DFT results

| Formula | Space group | Case | Theory | Remark | Result |
|---|---|---|---|---|---|
| OH-terminated amorphous Al2O3 (7.2 OH nm⁻²) | - | reaction O-H* + Ru(EtCp)2 → O-Ru(EtCp)* + EtCpH (Ru(EtCp)2 = bis(ethylcyclopentadienyl)ruthenium) at a full inhibitor layer of ethanol (bound by EtOH + OH* → C2H5O* + H2O; 5.4 per nm²), surface cell area 1.11 nm² | optB88-vdW//r²SCAN+rVV10 | not checked against measurements; one patch of a glass that a learned potential made; the slab has a lower form | overall reaction energy, separated reactants to separated products 2.47 eV |
| tetragonal (P42/nmc) ZrO2:Pb with Pb at a cation-site fraction of 6.25% and compensating V_O at an O-site fraction of 3.12% | - | zero external stress, random alloy modelled by one Zr30Pb2O62 SQS | r2SCAN | the same calculation in r2SCAN+rVV10 missed its lab check; the tetragonal cell is distorted, and is tetragonal only on average | orientationally averaged static dielectric constant, clamped cell 37.5; smallest eigenvalue of the static εr tensor at zero strain change 32.9; middle principal static relative permittivity at fixed strain 33.5; ε_max^S (static, largest principal value) 46.1 |
| bulk LaCl3 | P63/m | etch reaction LaCl3(s) + Hhfac(g) → LaCl2(hfac)(g) + HCl(g) | r²SCAN+rVV10 | - | net reaction energy per atom removed 2.93 eV |
| acid hydrolysis of the Si–N bond of Si(OH)2-NH in the Si(OH)2NH(SiH2NH)2 ring (silicon nitride cluster model) with H3O⁺ in aqueous solution | - | with 3 extra explicit solvent waters and 1 molar etchant, a second alternative (associative) to the lowest-lying pathway found | r²SCAN-D4/SMD//B3LYP-D4 | this method missed its lab check; ωB97M-V's Si-N barriers are far below those from measured etch rates | Gibbs free energy barrier at 25 °C (largest rise from the reactants or any preceding minimum) 41.1 kJ mol⁻¹ |
| gaseous Rh(PH3) | - | name: (phosphine)rhodium | ωB97M-V//ωB97X-D3(BJ) | a ground state's spin is unsure; more diffuse functions might bind the anion more | Rh 5s character of the added electron's orbital in the geometry-optimised anion 61 %; P 3s character of the added electron's orbital in the geometry-optimised anion 7 %; Rh 4d character of the added electron's orbital in the geometry-optimised anion 6 %; P 3p character of the added electron's orbital in the geometry-optimised anion 4 %; weight of the relaxed anion's excess-electron orbital outside the span of the occupied free-atom shells 22 %; root-mean-square orbital radius r_rms of the excess electron (relaxed anion) 3.1 Å |
| WSi2 (tungsten disilicide) | I4/mmm, No. 139 | substrate-free layer, 0.59 nm thick, parallel to the (101) plane, 6 atomic layers thick, terminated on each side by Si 0.99 Å above the next W plane before relaxation, current in the [010] direction at 300 K | PBEsol on rescaled r²SCAN geometries | not checked against measurements | ballistic electrical conductance per unit width with a rigid -0.2 eV shift of the Fermi level 6.31 G₀/nm; ballistic electrical conductance per unit width with a rigid -0.1 eV shift of the Fermi level 6.99 G₀/nm; ballistic electrical conductance per unit width with a rigid +0.1 eV shift of the Fermi level 4.96 G₀/nm; ballistic electrical conductance per unit width with a rigid +0.2 eV shift of the Fermi level 3.39 G₀/nm |
| the gas-phase oxidative addition PtCl2(CO)2 + SiH4 → PtH(SiH3)Cl2(CO)2 | - | - | ωB97X-D3(BJ) | - | net atomic charge of Pt in the product from Hirshfeld population analysis 0.34 e |
| hydroxylated m-ZrO2(-111) slab carrying 4.5 bridging OH per nm² | - | reaction C4H10O3P* + H2 → BuPO3H2 + H* at a full inhibitor layer of butylphosphonic acid (bound by BuPO3H2 + OH* → PC4H10O3* + H2O; 4.5 per nm²), surface cell area 1.33 nm² | rev-vdW-DF2//r²SCAN+rVV10 | r2SCAN+rVV10 missed its lab check on layers' densities and losses; an unconfirmed saddle; the reference surface relaxed to a lower form; the saddle may be that of another motion | Ea from the adsorbed state 2.67 eV; ΔE‡ relative to the separated reactants 2.60 eV |
| amorphous mixed oxide of indium, gallium and zinc in the atomic proportions 3:1:2 | - | In atom (bonded to 6 O; 3.44 Å from the defect) at an O vacancy holding one H (charge +1; as H on metal; the missing O was bonded to 3 In and 1 Zn; nearest metals Zn at 1.7 Å, In at 2.2 Å, In at 2.5 Å, In at 2.6 Å and In at 3.4 Å) | r2SCAN | such values missed their lab check, which had only other elements; a learned potential made the glass; includes a lasting rearrangement of the glass | nuclear quadrupole interaction constant C_Q(¹¹⁵In) 146 MHz; η (EFG) 0.62 |
| barium nickel germanide BaNi2Ge2 | I4/mmm, No. 139 | DFT-r2SCAN optimised crystal structure | r²SCAN + spin-orbit coupling + Boltzmann transport with a constant mean free path | not checked against measurements | transverse orbital magnetoresistance Δρ/ρ at Bλ = 100 T nm (averaged over three axes) 0.84 %; transverse orbital magnetoresistance Δρ/ρ at Bλ = 1000 T nm (averaged over three axes) 24 %; orbital Δρ∥/ρ0 averaged over three axes at Bℓ = 100 T·nm 0.30 %; orbital Δρ∥/ρ0 averaged over three axes at Bℓ = 1000 T·nm 5.7 % |
| ferroelectric orthorhombic hafnia | - | Cd atom occupying a Hf lattice site (Cd_Hf) | r2SCAN | - | unpaired electron count at charge 0 0.0; unpaired electron count at charge -1 1; unpaired electron count at charge -2 0.0 |
| amorphous In-Ga-Zn oxide (In:Ga:Zn = 1:4:1) | - | O atom (bonded to 3 Ga at 1.82 to 2.11 Å), defect-free, quenched sample 2 | HSE06 on r²SCAN geometries | such values missed their lab check; a learned potential made the glass | ¹⁷O quadrupolar coupling constant C_Q 6.18 MHz |
| the reaction Ni(iPr-dad)* → Ni* + iPr-dad* on Ni(111) | - | iPr-dad: 1,4-diisopropyl-1,4-diazabutadiene | RPBE//rev-vdW-DF2 | - | ETS − EIS, with the adsorbed reactant as initial state 0.90 eV |
| single Cu interstitial in amorphous SiOₓ, x = 1.75 | - | q = +1, average of the lowest-energy sites of the cells | r2SCAN | the glass is a bond-switching model | total magnetization 0 μ_B |
| fluorine-passivated wurtzite ZnO(10-10) with 11.9 fluorine atoms per nm² | - | ligand transfer F* + NbCl5 → Cl* + NbFCl4, which hands Cl to a top Zn atom (originally bonded to 4 F and 1 O), 1.34 nm² supercell | ωB97M-V//r²SCAN+rVV10 | r2SCAN+rVV10 missed its lab check on barriers; a higher saddle may lie on the way; a lower path may exist; much of the barrier may be the way back from a partly reacted state; the surface is metastable, as it has a lower form | saddle-point energy relative to the separated reactants -1.47 eV; reverse reaction barrier with the products still adsorbed 0.51 eV; highest overall barrier between any state and a later state, with the desorption step counted 1.17 eV |
| polar o-HfO2 with 6.25% of the cations replaced by Mn and 3.12% of the O sites left vacant as compensation | - | unstressed, one Hf30Mn2O62 special quasi-random structure, single-domain, long axis labelled 1, positive 3 along the polarization relative to the fluorite parent phase | PBEsol | not checked against measurements | piezoelectric strain constant d33 -1.6 pm/V; piezoelectric strain constant d31 -2.6 pm/V; piezoelectric strain constant d32 -2.3 pm/V; piezoelectric strain constant d15 -2.6 pm/V; piezoelectric strain constant d24 7.2 pm/V; piezoelectric strain coefficient d33,f of a laterally clamped film, along c -3.11 pm/V |